Computed values

1. hcp Ru(0001) / ~10 Å melt-quenched TaN / hcp Ru(0001) junction, minimum-energy sample out of 3 small ones, bottom layer first, close-packed directions ∥: RPBE (remark: the same calculation in r2SCAN missed its lab check; a learned potential made the glass) W_sep,rigid at the weakest cut 3.83 J m-2, relaxed W_sep, weakest rigid-cut plane 2.47 J m-2, rigid work of separation between the lower Ru and the TaN 3.90 J m-2, rigid work of separation between the TaN and the upper Ru 4.90 J m-2